Computed values

At the r²SCAN level, Be on Ga's site next to S on N's site in wurtzite GaN [P63mc] (charge 0) (remark: such values missed their lab check) shows an initial-state N 1s binding-energy shift from the perfect crystal (mean over 3 atoms 2.2 Å from the defect's centre) of -0.44 eV and an initial-state N 1s binding-energy shift from the perfect crystal (one atom 4.3 Å from the defect's centre) of 0.16 eV.